Computed values

Crystal & System & Theory & Remark & ⁷¹Ga quadrupole coupling C_Q (eQV_zz/h) [MHz] \\
\hline
amorphous form of InGaZnO4 & Ga atom (bonded to 5 O; 3.67 Å from the defect) at an O vacancy holding one H (charge -1; as H on metal; the missing O was bonded to 3 In and 1 Zn; nearest metals In at 2.1 Å, Zn at 2.3 Å, In at 2.5 Å, In at 2.8 Å and Ga at 3.0 Å) & LAK on r²SCAN geometries & such values missed their lab check; a learned potential made the glass; it may ionize in a larger cell; metals trap two of the electrons, and in HSE06 such forms are almost never as stable as charge +1; includes a lasting rearrangement of the glass & -24.6 \\